Calculated properties

rutile stannic oxide (space group #136), Al on the Sn site next to Al on the Sn site, charge 0, spin 1, about C1 symmetry, nucleus: Sn with 6 O at 2.02 to 2.23 Å, 3.74 Å from the atom with the most spin / HSE (remark: the isotropic part lacks core polarization) / ¹¹⁹Sn isotropic hyperfine parameter: 49.6 MHz / anisotropic part (A∥ − a)/2 of the ¹¹⁹Sn hyperfine interaction: 2.89 MHz
the aqueous cleavage of the Si-N bond of Si(NH2)2-NH in the ring Si(NH2)2NH(SiH2NH)3 (a cluster model of silicon nitride) by HF with H3O⁺, 3 further explicit waters, etchant at 1 mol/L, its parts already together, associative path / ωB97M-V/SMD//B3LYP-D4 (remark: this method missed its lab check) / Gibbs free energy of the reactant complex relative to the separated reactants at 25 °C: -29.1 kJ/mol / activation free energy from the separated reactants to the first transition state (Si–O bond formation) at 25 °C: -17.1 kJ/mol / Gibbs energy change from the separated reactants to the first intermediate (adduct) at 25 °C: -38.6 kJ/mol / relative Gibbs energy of TS2 (2 H transfers, 25 °C, separated reactants = 0): -34.9 kJ/mol / relative Gibbs energy of the adduct INT2 (25 °C, separated reactants as zero): -77.4 kJ/mol / Gibbs energy ΔG of transition state 3 (involving 3 hydrogen transfers) at 25 °C referenced to the reactants at infinite separation: -43.5 kJ/mol
the reaction Pt(CH3)3(Cp)* → Pt(CH2)(CH3)2(Cp)* + H* on Si-terminated PtSi(011) (axes b < a < c) precovered with 2.5 H per nm², 1.58 nm² cell / optB88-vdW//rev-vdW-DF2 (remark: the same calculation in rev-vdW-DF2 missed its lab check on clean surfaces' barriers) / activation energy from the adsorbed reactant: 0.99 eV / change in apparent activation energy relative to the clean surface, both measured from the gas phase: -0.18 eV
HF-induced Si–O bond scission in Si(CH<sub>3</sub>)(OH)<sub>2</sub>–OSiH<sub>3</sub> (low-k OSG cluster model) in water, explicit solvation by 4 further H2O, 1 mol dm⁻³ etchant, by an associative mechanism / ωB97M-V/SMD//B3LYP-D4 (remark: this method missed its lab check; in ωB97M-V/SMD it lies below a neighboring minimum, so is no barrier from that side) / Gibbs free energy change from the isolated reactants to the second transition state (hydrogen transfer) at 25 °C: 52.7 kJ/mol / relative Gibbs energy of TS3 (Si-O scission, 25 °C, separated reactants = 0): 46.0 kJ/mol
monoclinic (P21/c) Hf0.5Zr0.5O2 with La on 3.12% of the cation sites and P on 3.12% of the cation sites, stress-free, one quasi-random Hf15Zr15LaPO64 cell / DFT-LDA (remark: not checked against measurements) / one third of the trace of the optical dielectric tensor: 5.07
O vacancy near the interface of SiO<sub>2</sub> on polar Al<sub>0.25</sub>Ga<sub>0.75</sub>N surfaces, 1.0 Å inside a-SiO<sub>2</sub>, from interface 1, the metal face (0001) of Al<sub>0.25</sub>Ga<sub>0.75</sub>N against SiO<sub>2</sub> / TASK (remark: one site in one model; shallow levels aren't counted; includes a wider rearrangement of the stack) / lowest-energy charge state with the Fermi level at the Al<sub>0.25</sub>Ga<sub>0.75</sub>N valence band edge: 2 e / stable charge q at the Al<sub>0.25</sub>Ga<sub>0.75</sub>N conduction-band edge Fermi level position: 0.00 e
amorphous InGaZnO_x (In/Ga/Zn molar ratio 1/3/2), O atom (bonded to 1 In, 2 Ga and 1 Zn; 3.02 Å from the defect) at interstitial H (charge +1; as a hydroxyl; nearest metals Zn at 2.5 Å, Zn at 2.5 Å, In at 2.6 Å, In at 2.7 Å and In at 2.8 Å) / HSE06 on r2SCAN geometries (remark: such values missed their lab check; a learned potential made the glass) / ¹⁷O quadrupole coupling constant (C_Q): -1.19 MHz
α-Al<sub>2</sub>O<sub>3</sub>(0001) after hydroxylation, with 5.1 OH/nm² in terminal and 5.1 OH/nm² in bridging positions, C atom (in C9H17N2Zr; bonded to H, 2 C and Zr; one of 5 alike) of the adsorbed product of the step O-H* + ZrCp(NMe2)3 → O-Zr(C5H5)(NMe2)2* + HNMe2, coverage = 0.73/nm2 / HSE06 ΔSCF on r2SCAN+rVV10 geometries (remark: not checked against measurements; the product may have lower forms) / core-level C 1s binding-energy shift relative to C bonded to H, 2 C and Zr in gaseous ZrCp(NMe2)3: 0.80 eV
lone Ti ad-atom directly on NiAl(110), with no layer in between / r2SCAN+rVV10 / closest Ni separation at the diffusion saddle point (lowest-barrier hop): 2.18 Å / adatom z coordinate at the saddle point of the easiest hop, with the clean surface's topmost atom at z = 0: 1.83 Å / atoms-in-molecules (AIM) charge at the saddle point of the minimum-barrier hop: 0.91 e / unsigned Hirshfeld spin moment of the adatom in the transition state for the easiest hop: 1.83 Bohr magnetons
Sr-doped polar orthorhombic HfO<sub>2</sub> (Pca2₁) with Sr on 3.12% of cation sites and charge-compensating vacancies on 1.56% of O sites, (001) film, +2% biaxial strain, one Hf<sub>31</sub>SrO<sub>63</sub> SQS, lowest-barrier unconstrained switching path found, 32 f.u. / HSE06 on r2SCAN+rVV10 geometries / calculated VBM–CBM gap (at the transition state): 5.37 eV
reaction Rh(hfac)(CO)2* → Rh(CO)2* + hfac* on Rh(211) precovered with 1.1 hfac per nm², 1.78 nm² cell, hfac: hexafluoroacetylacetonate / harmonic transition-state theory on RPBE//rev-vdW-DF2 (remark: DFT didn't follow the whole path; may be too fast, as any rise to the separated fragments isn't counted; the reactant is unbound in this method, so this means little) / log10(k<sub>f</sub>/s⁻¹) at 200 °C: 9.4 / log10(k<sub>f</sub>/s⁻¹) at 300 °C: 10.1 / log10(k<sub>f</sub>/s⁻¹) at 400 °C: 10.7
gas-phase conversion of Pt(CH<sub>2</sub>CHCH<sub>2</sub>)<sub>2</sub> to Pt(CH<sub>2</sub>CHCH<sub>2</sub>)I via protonolysis by HI with release of CH<sub>3</sub>CHCH<sub>2</sub> / PBE0-D3(BJ)//ωB97X-D3(BJ) (remark: the same calculation in ωB97M-V missed its lab check on activation energies) / ΔH<sub>TS</sub> (298 K, singlet, step 1 of 2, vs. separated reactants): 16.4 kJ/mol
clean AlAs(110) surface, reaction Sb(CH3)3(g) → Sb(CH3)2* + CH3* (dissociative adsorption; Sb(CH3)2 goes to the As atom and CH3 to the Al atom) at two bonded surface atoms (bare Al and bare As), 1.36 nm² supercell / r2SCAN+rVV10 (remark: charges from the smooth valence density) / Q<sub>Bader</sub> (gas-derived atoms, transition state): -0.18 e / Σq_Bader over the gas-derived atoms, products adsorbed: -0.52 e
the reaction SiCl3N(CH3)2* → N(CH3)2* + SiCl3* on Ni/Si-terminated NiSi(010) (axes b < a < c) / harmonic transition-state theory on optB88-vdW//rev-vdW-DF2 (remark: the same calculation in rev-vdW-DF2 missed its lab check on barriers; a lower path, on which other bonds change too, may exist; only an estimate, as no saddle converged) / log10(k<sub>f</sub>/s⁻¹) at 200 °C: 7.4 / log10(k<sub>f</sub>/s⁻¹) at 300 °C: 8.0 / log10(k<sub>f</sub>/s⁻¹) at 400 °C: 8.5 / log10 of the backward rate constant in site⁻¹ s⁻¹ at 300 °C and unit coverages: 0.5 / log10 of the reactive sticking coefficient at 300 °C: -2.7
thermal ALD of MoSi<sub>2</sub> from MoO<sub>2</sub>Br<sub>2</sub> followed by Si<sub>2</sub>Cl<sub>6</sub> and then H<sub>2</sub> on the Si-terminated h-MoSi<sub>2</sub>(10-11) surface, doses: 10 Pa for 2 s then 100 Pa for 10 s then 100 Pa for 10 s, with 5 s purges / a mean-field microkinetic model on r2SCAN+rVV10//rev-vdW-DF2 (worse than guessing on published processes) (remark: this model missed its lab check; some by-products' volatility is assumed; saturation is unsure, as dense layers rebuild the surface; no growth of MoSi2, with solid SiO2 favoured; that may be false, as this functional puts deposition too far uphill) / net growth per cycle of molybdenum at a deposition temperature of 100 °C: 0.00 atoms/nm² / net growth per cycle of silicon at a deposition temperature of 100 °C: 0.00 atoms/nm² / net growth per cycle of molybdenum at a deposition temperature of 200 °C: 0.00 atoms/nm² / net growth per cycle of silicon at a deposition temperature of 200 °C: 0.00 atoms/nm² / net growth per cycle of molybdenum at a deposition temperature of 300 °C: 0.00 atoms/nm² / net growth per cycle of silicon at a deposition temperature of 300 °C: 0.00 atoms/nm²
the first intermediate in the aqueous cleavage of the Si-Ge bond of Si(GeH3)(OH)2-GeH3 (a cluster model of SiGe) by OH⁻, 6 further explicit waters, etchant at 1 mol/L, associative path; at this point: adduct / ωB97M-V/SMD//B3LYP-D4 / Wiberg bond index of the Si–Ge bond to the leaving group: 0.83 / IAO partial charge of the central Si: 1.30 e / IAO partial charge of the leaving germanium atom: 0.09 e